rev-vdW-DF2//r2SCAN+rVV10 run on 2×1-reconstructed Si(001), otherwise H-terminated, reaction Ge2H5* → GeH* + GeH4(g) (elimination from an adsorbed fragment; the group's GeH3 leaves with one of its own H atoms) at the two atoms of one dimer (Si-Ge2H5 and Si-H), 2.36 nm² simulation cell (remark: not checked against measurements; the saddle covers only part of the step) finished: activation barrier (from the start of the path) = 1.37 eV, reverse barrier (from an intermediate) = 0.15 eV, overall barrier (largest rise from any state to a later one, desorption included) = 1.48 eV